First-principles data

With vdW-DF-cx, we obtain for In3Al2N3As2 in Cm a density of states within about 0.4 eV of the Fermi level of 0.060 states/eV per atom.
With PBEsol, we obtain for Se substituting for B in KB6 in Pm-3m (1 in 24) a density of states within about 0.4 eV of the Fermi level of 0.113 states/eV per atom.
With HSE06, we obtain for a neutral Pd-on-Te antisite in PdCr2Te4 in I4_1/amd (cell size N_atoms = 28) a density of states within about 0.4 eV of the Fermi level of 0.433 states/eV per atom, a spin polarisation near the Fermi level of -14.40 %, a net spin moment of the cell of 24.4 μB and a largest spin moment on one atom of 3.455 μB.
With HSE06, we obtain for a neutral Ce vacancy (21-fold site) in CeNiB4 in I4/mmm (24-atom cell) a density of states within about 0.4 eV of the Fermi level of 0.397 states/eV per atom.
Calculations on W3Ru3Pt2 in Pmmm with r2SCAN yield a density of states within about 0.4 eV of the Fermi level of 0.593 states/eV per atom.
Calculations on TaWMo4RuIr in Pmm2 with optB88-vdW yield a density of states within about 0.4 eV of the Fermi level of 1.045 states/eV per atom.
With r2SCAN, we obtain for Zn substituting for In in Ti5In2N3 in R-3m (1 in 8) a density of states within about 0.4 eV of the Fermi level of 0.499 states/eV per atom.
Calculations on a neutral missing Ta atom (6-fold site) in Ta2WCN2 in P1 (cell size N_atoms = 36) with HSE06 yield a density of states within about 0.4 eV of the Fermi level of 0.147 states/eV per atom.